1. amorphous InGaZnO4 (cooled at 3 K/ps), O atom (bonded to 1 In and 2 Zn; 3.76 Å from the defect) at an O vacancy (charge +2; the missing O was bonded to 1 In, 1 Ga and 2 Zn; nearest metals Zn at 2.1 Å, Zn at 2.3 Å, In at 2.5 Å, Zn at 3.0 Å and Ga at 3.1 Å): HSE06 on r²SCAN geometries (remark: such values missed their lab check; a learned potential made the glass; includes a lasting rearrangement of the glass) C_Q (e²qQ/h) of ¹⁷O 3.29 MHz
2. 4H-polytype SiC, (0001) surface with bilayer steps, remaining dangling bonds terminated by H, reaction SiH2Cl2(g) → SiHCl2* + H* (dissociative adsorption; SiHCl2 goes to the C atom and H to the Si atom) at an atom of a step's edge and a top atom bonded to it (bare C and bare Si), 2.62 nm² surface cell: rev-vdW-DF2//r²SCAN+rVV10 (remark: r2SCAN+rVV10 missed its lab check on barriers) forward reaction barrier from the adsorbed state 0.32 eV, transition state energy with respect to the isolated reactants -0.29 eV, reverse activation energy 2.20 eV, Ea,overall (largest energy increase from any state to a later one) 0.32 eV